First-principles data

At the DFT-HSE06 level, Fe2Pd3Ni in C2/m (remark: doubtful: it includes the strain energy of another functional's geometry) shows a formation energy of -0.32 eV per atom.